First-principles data

According to r²SCAN on r²SCAN+rVV10 geometries, a C atom (bonded to 3 C and Pt) of intact adsorbed Pt(MeCp)Me3 on bare non-crystalline InGaZnO4 (surface concentration Γ = 0.86 nm⁻²) (remark: one small patch, and a learned potential made the glass) has a Bader charge on C in the ground state of -0.14 e, a final-state Bader charge of C, including the core-hole charge of -1.21 e and a core-hole-induced increase in the adsorbate's Bader electron count (overestimates CT) of 0.13.
At the r2SCAN meta-GGA level, W at the (21-31) twin interface of hcp Ru (Ru substitutional site, 2.9 Å off the boundary plane, 1 solute/0.93 nm²) (remark: this method missed its lab check) shows an energy change on moving the solute from a substitutional site in bulk Ru to the segregation site of -0.09 eV.
At the HSE06-D3(BJ)//r²SCAN+rVV10 level, the reaction SiH3CH3(g) → SiH2CH3* + H* (dissociative adsorption) at the two atoms of one dimer (bare Si and bare Si) on clean 2×1-reconstructed Si(001) surface with one As atom at the nearest like surface site to which the reaction site is not bonded (lateral cell area of 2.36 nm²) (remark: r2SCAN+rVV10 missed its lab check on barriers) shows an E_a from the adsorbed state of 0.26 eV, a saddle-point energy relative to the separated reactants of -0.38 eV and a reverse activation barrier E_a(rev) of 2.09 eV.
According to HSE06 on r²SCAN geometries, an O atom (bonded to 3 Ga; to 2 Ga and 1 Zn without the defect; 2.80 Å from the defect) at interstitial H (charge -1; as H on metal; nearest metals Zn at 1.5 Å, Ga at 2.1 Å, In at 3.3 Å, Zn at 3.4 Å and Ga at 3.5 Å) in amorphous In-Ga-Zn oxide (In:Ga:Zn = 1:2:1) (remark: such values missed their lab check; a learned potential made the glass; usually not the lowest form at this charge; includes a lasting rearrangement of the glass) has a ¹⁷O quadrupolar coupling constant C_Q of 5.30 MHz.
At the HSE06 hybrid DFT level, Mo at an interstitial site in GaAs (Δμ_i = 0 for all elements, relative to the elemental phases) (remark: a lower state may be missing; a hybrid suits this metal reservoir poorly; not checked against measurements) shows a midgap formation energy of 3.53 eV, a lowest-formation-energy charge state at midgap of 1 e, a formation energy at the VBM for charge state +2 of 2.50 eV, a formation energy at the VBM for charge state +1 of 2.85 eV and a formation energy at the VBM for charge state 0 of 3.68 eV.
At the PBE0-D3(BJ)//ωB97X-D3(BJ) level, the gas-phase dissociative ionization e⁻ + Ru(acac) → Ru + acac⁺ (rearranged) + 2 e⁻ (acac: acetylacetonato) (remark: not checked against measurements; a ground state's spin is unsure; an atom's spin-orbit lowering may be too small) shows a thermodynamic energy threshold E_thr at 0 K of 11.58 eV.
At the r2SCAN meta-GGA level, a Zn atom (bonded to 3 O and 1 H; to 4 O without the defect; 1.98 Å from the defect) at an O vacancy holding two H (charge +2; as one H on metal and a hydroxyl; the missing O was bonded to 1 In and 3 Zn; nearest metals Zn at 1.9 Å, Zn at 2.2 Å, In at 2.3 Å, Zn at 2.8 Å and Zn at 3.1 Å) in In-Zn-O in the amorphous phase (In:Zn at. ratio 1:5) (remark: not checked against measurements; a learned potential made the glass; without the cell's charged background, about 0.2 eV higher per unit of positive charge; with the core hole its sign may differ) shows a Zn 1s BE shift (initial state only) vs. mean Zn BE of the defect-free film of 0.48 eV and an initial-state Zn 1s core-level binding energy shift relative to the same atom in the defect-free structure of 0.75 eV.
According to HSE06 on r²SCAN geometries, a Zn atom (neighbours O at 1.85, 1.90 and 1.91 Å; nearest metal Zn at 2.97 Å; 2.32 Å from the defect) at an O vacancy (charge +2; the missing O was bonded to 1 In, 2 Ga and 1 Zn; nearest metals Zn at 2.3 Å, In at 2.6 Å, Ga at 2.8 Å, Ga at 2.9 Å and Ga at 3.1 Å) in amorphous In-Ga-Zn oxide (In:Ga:Zn = 1:3:6) (remark: such values missed their lab check; a learned potential made the glass) has an electric quadrupole interaction constant C_Q(⁶⁷Zn) of 58.2 MHz and a η_Q of 0.15.